Simulation summary

When Pd2PtGa (Fmmm, orthorhombic) is calculated with r2SCAN meta-GGA, the bulk modulus B is 186 GPa. When Zr4Ni2N (Fd-3m, cubic) is calculated with r2SCAN meta-GGA, the bulk modulus B is 155 GPa. When ScVGe (P4/nmm, tetragonal) is calculated with r2SCAN meta-GGA, the bulk modulus B is 121 GPa. We ran r2SCAN meta-GGA on Zr7As2P2 (Imm2, orthorhombic) and found that its bulk modulus B is 138 GPa.